First-principles data

With r2SCAN, we obtain for a neutral magnesium vacancy (V_Mg) in Mg2Hf2Zr [I4/mmm, no. 139] (25-site supercell) a density of states within about 0.4 eV of the Fermi level of 0.732 states/eV per atom.

With r²SCAN+SOC, we obtain for neutral tungsten on the molybdenum site (W_Mo) in TaW2Mo [Imm2, no. 44] (36-site supercell) a density of states within about 0.4 eV of the Fermi level of 0.387 states/eV per atom.

Calculations on Ni substituting for Mn in TiMnRuSn [F-43m] (1 in 8) with PBEsol yield a density of states within about 0.4 eV of the Fermi level of 0.741 states/eV per atom, a spin polarisation near the Fermi level of -42.17 %, a net spin moment of the cell of 4.974 μB and a largest spin moment on one atom of 2.499 μB.

With HISS, we obtain for a germanium substitutional on antimony (Ge_Sb) in Y2Sc2CSb2 [I4/mmm, no. 139] (1 in every 10 substituted) a density of states within about 0.4 eV of the Fermi level of 0.585 states/eV per atom.

With HSE06, we obtain for a neutral Sn vacancy in Y5Ga2Sn [Fmmm] (32-atom cell) a density of states within about 0.4 eV of the Fermi level of 0.743 states/eV per atom.

With rev-vdW-DF2, we obtain for PtPd2Ge4 [R-3m, no. 166] a density of states within about 0.4 eV of the Fermi level of 0.358 states/eV per atom.

Calculations on FeRh2Co [I-4m2, no. 119] with r2SCAN yield a density of states within about 0.4 eV of the Fermi level of 0.945 states/eV per atom, a spin polarisation near the Fermi level of -20.68 % and a largest spin moment on one atom of 3.261 μB.

Calculations on Hf4MoPd3 [P4/mmm, no. 123] with r²SCAN+SOC yield a density of states within about 0.4 eV of the Fermi level of 0.816 states/eV per atom.